Calculated properties

Formula & Symmetry & Method & Remark & Result \\
\hline
Ti$_{2}$PdPtIn$_{2}$ & P$\bar{6}$m2, hexagonal & r2SCAN & - & d$_{NN}$(Pd–In) 2.66 angstrom; d$_{NN}$(Pt–In) 2.66 angstrom; nearest-neighbour Ti–Ti distance 2.75 angstrom \\
FeScO$_{2}$Br$_{2}$ & Pmm2, orthorhombic & r²SCAN+U+rVV10 & - & m*$_{h}$,a 0.90 m_0; hole effective mass along [010] 1.2 m_0; m$_{h}$* along c 16 m_0 \\
MoNi$_{3}$Pt$_{3}$ & P6$_{3}$/m, hexagonal & r2SCAN & - & maximum ρλ over the transport axes 18.9 ×10⁻¹⁶ Ω m² \\
Sc$_{2}$Pd$_{3}$Al & P$\bar{3}$m1, trigonal & r2SCAN & - & 3d-projected electron count per Sc site in the occupied bands 1.7; occupied Sc 3d band centre relative to E$_{F}$ -2.66 eV; 4d-projected electron count per Pd site in the occupied bands 9.3; occupied Pd 4d band centre relative to E$_{F}$ -3.73 eV; 3p-projected electron count per Al site in the occupied bands 2.5; occupied Al 3p band centre relative to E$_{F}$ -3.09 eV \\
Eu(OH)Br & C2/m, monoclinic & r2SCAN & - & ⟨V$_{Bader}$⟩(Eu) 20.5 Å3; ⟨V$_{Bader}$⟩(O) 17.2 Å3; ⟨V$_{Bader}$⟩(H) 3.0 Å3; ⟨V$_{Bader}$⟩(Br) 39.3 Å3 \\
ordered SrSe$_{0.5}$S$_{0.5}$ & R$\bar{3}$m, rhombohedral & r2SCAN & - & band gap E$_{g}$ neglecting spin-orbit coupling (r2SCAN) 2.69 eV \\
YMnAlO$_{5}$ & Pbam, orthorhombic & r²SCAN+U shifted to the HSE06 gap & - & refractive index along the a axis at 589 nm 2.11; n$_{b}$(589 nm) 2.24; n (E ∥ c, λ = 589 nm) 2.19 \\
BaCoGa$_{2}$ & Cmcm, orthorhombic & r2SCAN & - & Ba 5d projected DOS at the Fermi level (states/eV per Ba atom) 0.41; Co 3d projected DOS at the Fermi level (states/eV per Co atom) 0.64; Ga 4s projected DOS at the Fermi level (states/eV per Ga atom) 0.021; Ga 4p projected DOS at the Fermi level (states/eV per Ga atom) 0.31 \\
Hf3TeCl7 & Cm & r²SCAN+rVV10 shifted to the HSE06 gap & - & n$_{b}$(589 nm) 2.38; refractive index at 23° from [001] at a wavelength of 589 nm 2.53; refractive index at 589 nm for light polarized at 27° to a 2.58 \\
K4Ge(P2S6)2 & C2/c & r²SCAN+rVV10 & - & single-crystal elastic constant C11 24.4 GPa; single-crystal elastic constant C12 8.8 GPa; single-crystal elastic constant C13 8.7 GPa; single-crystal elastic constant C22 24.3 GPa; single-crystal elastic constant C23 12.5 GPa; single-crystal elastic constant C33 41.4 GPa \\
YNi$_{3}$Ga$_{2}$ & P$\bar{6}$2m, hexagonal & r2SCAN & - & real permittivity ε′ at 633 nm -2.5; imaginary part of the dielectric constant at a wavelength of 633 nm 17 \\
TiCuAl & Cmcm, orthorhombic & r2SCAN & metallic, and in good metals electrons carry most of the heat & B/G 1.99; compressional wave velocity 6.50 km/s; speed of sound (transverse waves) 3.56 km/s; mean sound speed 3.97 km/s; characteristic Debye temperature Θ 487 K; theoretical minimum κ$_{L}$ 1.3 W/(m K) \\
hexagonal BaTiS3 & P63/mmc & r2SCAN & - & mean Bader charge on barium atoms 1.57 e; mean Bader charge on titanium atoms 1.85 e; mean Bader charge on sulfur atoms -1.14 e \\
Li$_{2}$ZnSiSe$_{4}$ & I$\bar{4}$, tetragonal & r²SCAN shifted to the HSE06 gap & - & E$_{onset}$ (direct absorption, α = 1/μm) 3.82 eV; calculated energy difference ΔE (absorption onset minus band gap) 0.07 eV; E$_{onset}$ (direct absorption, α = 10/μm) 4.17 eV; coefficient of direct absorption for 589 nm light 0.00 per μm; ideal solar conversion efficiency of a 0.5 micron thick PV cell without phonon-assisted absorption 0.3 % \\
TiCuZn & P$\bar{6}$2m, hexagonal & r2SCAN & - & maximum ρλ over the transport axes 39.9 ×10⁻¹⁶ Ω m²; spin polarization of the current -32 % \\
BaAgScSe$_{3}$ & Pnma, orthorhombic & r²SCAN+rVV10 & - & EFG V$_{zz}$ (Ag) 1.79 ×10²¹ V/m²; Ag quadrupolar asymmetry parameter η$_{Q}$ 0.00; EFG V$_{zz}$ (Ba) -2.14 ×10²¹ V/m²; Ba quadrupolar asymmetry parameter η$_{Q}$ 0.96; magnitude of C$_{Q}$(Ba) 12.2 MHz; highest ν$_{NQR}$(Ba) 6.98 MHz \\